Simulation summary

According to DFT-PBE, Ti3VB4 [Pm] has a lattice constant a of 4.509 Å, a lattice constant b of 3.023 Å, a lattice constant c of 6.013 Å, a density of 4.817 g/cm³, a mean distance to the nearest neighbour of 2.057 Å and a β of the conventional cell of 90.74 °.
At the DFT-PBEsol level, As3Sb [Pm] (uniaxial strain ε = -1.6% along [001]) shows a lattice constant a of 4.152 Å, a lattice constant b of 3.929 Å, a lattice constant c of 5.646 Å, a density of 6.263 g/cm³, a mean distance to the nearest neighbour of 2.584 Å and a shortest distance from Sb to its first shell of neighbours of 2.709 Å.